Calculated properties

| Crystal | Symmetry | Case | Theory | Remark | Substitution energy [eV] |
|---|---|---|---|---|---|
| SiBiTe3 | - | Ge_{Bi} defect in a sheet, 1 in 6 | PBEsol | - | 0.79 |
| rhombohedral Sr3Lu4O9 | R3 | Y_{Lu} defect (site 3 of 4), 1 in 8 | MACE-MPA-0 (machine-learned potential) | - | 0.29 |
| tetragonal MgNb2Ir2 | P4/mbm | W_{Nb} defect, 1 in 12 | r²SCAN+SOC | - | 1.05 |
| orthorhombic B4PAsSb2 | Pmm2 | Si_{As} defect, 1 in 8 | rev-vdW-DF2 | doubtful: it includes the strain energy of another functional's geometry | 0.13 |
| kesterite-type Cu2ZnGeTe4 | - | W_{Cu} defect (site 2 of 2), 1 in 8 | r2SCAN | - | 3.20 |
| hexagonal LaNi2Al3 | P6/mmm | Y_{La} defect, 1 in 9 | TM | doubtful: it includes the strain energy of another functional's geometry | -0.27 |
| tetragonal SrAu2ZnGa | I-4m2 | In_{Ga} defect, 1 in 5 | AM05 | doubtful: it includes the strain energy of another functional's geometry | 0.23 |
| rhombohedral Al6Ge5 | R-3c | Ga_{Ge} defect (6-fold site), 1 in 30 | HSE06 | doubtful | 0.51 |